intermetallic LaRuRh [Imma] by HISS => theoretical energy gap 0.0 eV
zirconium molybdenum niobium nitride ZrMo2NbN4 [P4/mmm] by DFT-r2SCAN => heat of formation -0.8 eV/atom